formula; space group; functional; remark; result
MnFe3B2; Amm2; DFT-r2SCAN; -; net spin moment 1.56 μB per atom
Nb2Se5; R-3m; r2SCAN+rVV10; the magnetic order is undecided; net spin moment 0.06 μB per atom
orthorhombic LaYO3; -; r2SCAN, from the elastic constants; -; "compressional wave speed in the polycrystal 6.21 km/s; S-wave velocity VS of the polycrystalline aggregate 3.29 km/s; θD from the elastic constants Cij 441 K"
PdSi3; P31m; DFT-r2SCAN; -; net spin moment 0.00 μB per atom
Cu2WO6; Pbcn; DFT-r2SCAN; -; volume per atom 10.1 A^3/atom
CuGa; P2/m; the learned potential PET-MAD, at its own relaxed structure and not DFT's; -; "MLIP-relaxed volume 13.47 A^3/atom; MLIP formation energy (MLIP-relaxed structures) -0.020 eV atom⁻¹; ΔE_MLIP vs. competing phases (all phases MLIP-relaxed) 98 meV/atom"
Pt2CrTiO6; R3; the learned potential PET-OMATPES, at its own relaxed structure and not DFT's; -; "MLIP-relaxed volume 11.06 A^3/atom; MLIP formation energy (MLIP-relaxed structures) -1.473 eV atom⁻¹; ΔE_MLIP vs. competing phases (all phases MLIP-relaxed) 386 meV/atom"
Zr3O4NF; Amm2; DFT-HSE06; -; calculated band gap 3.32 eV